We ran DFT (r2SCAN) on Sb interstitial migration in AlCTi2 (space group P63/mmc) and found that its local magnetic moment on Sb in the most stable configuration is 0 Bohr magnetons, its ΔV_rel (ground state) is 14.1 Å^3, its nearest antimony-titanium separation in the lowest-energy state is 2.88 Å and its nearest antimony-aluminum separation in the lowest-energy state is 3.14 Å.